DFT results

When P substituting for Si at the (101) twin boundary in C54 TiSi2 (one solute atom per 0.80 nm², with a the shortest axis and c the longest) is calculated with PBEsol (remark: not checked against measurements), the energy of the solute at its most stable segregation site minus that on a substitutional site in bulk TiSi2 is 0.08 eV.